[mBEEF] In7NP6 in Imm2, neutral P vacancy (site 2 of 3), 28-atom cell, from the pure elements (remark: doubtful: it includes the strain energy of another functional's geometry): formation energy = 2.48 eV
[HSE06 hybrid DFT] NbO14Sb3Sr4 in No. 8: computed band gap = 2.41 eV
[r2SCAN+D3(BJ)] Br3Rh in No. 12, 2D sheet, 1 layer: cleavage energy = 0.24 J/m²
[DFT (PBEsol)] SrPO3F in P21/c, neutral O interstitial, 24-atom cell, from the pure elements: formation energy = 2.10 eV
[r2SCAN+rVV10] B2FeMn in No. 38, (010)-oriented surface, 5.8 Å film: net magnetic moment = 1.20 μB per atom
[DFT-LDA] Ni2SrZn3 in No. 191, Ni-site Pt, 1 in 12: density of states within about 0.4 eV of the Fermi level = 0.496 states/eV per atom
[r2SCAN meta-GGA] Ag2CdGeS4 in I-42m, (100) surface, 8.4 Å film: electron affinity = 5.29 eV
[AM05] AsP2Ta3 in No. 187, P-site Bi, 1 in 8: density of states within about 0.4 eV of the Fermi level = 0.224 states/eV per atom
[TPSS] PtSiY in No. 62, neutral Pt vacancy defect, 24-atom cell: density of states within about 0.4 eV of the Fermi level = 0.447 states/eV per atom
[r2SCAN meta-GGA] YMnAu4 in P4/mmm: net magnetic moment = 0.70 μB per atom
[PET-OMat-S (machine-learned potential)] ordered Mg0.2Cd0.8Se in No. 82: lowest optical phonon at the zone centre (negative if imaginary) = 47.98 cm⁻¹
[r2SCAN meta-GGA] CrMo3 in No. 123, (110)-oriented surface, 4.3 Å film: surface energy = 2.91 J/m²
[DFT (PBEsol)] ordered In0.6Ga0.4As in No. 5, (100)-oriented surface, 4.7 Å film: surface energy = 0.88 J/m²
[BLYP] ordered CdTe0.5Se0.5 in No. 115: highest zone-centre vibration of the computed cell = 159.1 cm⁻¹, energy of mixing from CdSe and CdTe in the F-43m structure = 14.65 meV/atom
[HSE06 hybrid DFT] OZn in No. 156: computed widest gap near the Fermi level = 2.487 eV, computed gap between filled and empty levels = 2.487 eV [experiment: OZn (wurtzite, P63mc): band gap 3.37 eV]
[HSE06 hybrid DFT] InZr5 in No. 65, (010)-oriented surface, 6.8 Å film: computed band gap = 0.00 eV
[r2SCAN meta-GGA] Nb3Pt4Si4Ta in No. 6: computed band gap = 0.00 eV
[HSE12s] Fe3Ni8 in No. 12: computed band gap = 0.00 eV
[DFT (PBEsol)] MoBiF6 in R-3, neutral Bi-on-Mo antisite, 32-atom cell: net spin moment of the cell = 9 μB, largest spin moment on one atom = 1.894 μB
[BEEF-vdW] TaMo3Se8 in Pm, Fe substituting for Mo (site 3 of 3), 1 in 6: density of states within about 0.4 eV of the Fermi level = 0.179 states/eV per atom
[MACE-MPA-0 (machine-learned potential)] Al5Ga2N7 in No. 44: formation energy = -1.19 eV per atom
[HSE06 hybrid DFT] O12Se3W in No. 5 (remark: doubtful: it includes the strain energy of another functional's geometry): energy of mixing from SeO3 and WO3 in the P6322 structure = -13.15 meV/atom
[r2SCAN+rVV10] CoPd6Zn in P4/mmm, neutral O interstitial, 32-atom cell: density of states within about 0.4 eV of the Fermi level = 0.837 states/eV per atom, spin polarisation near the Fermi level = -25.40 %, largest spin moment on one atom = 2.322 μB
[PET-OMAD-S (machine-learned potential)] Al2Cu5Ni in No. 123, neutral Al on the Cu site (next to 4 Al, 6 Cu and 2 Ni), 32-atom cell, from the pure elements: formation energy = -0.41 eV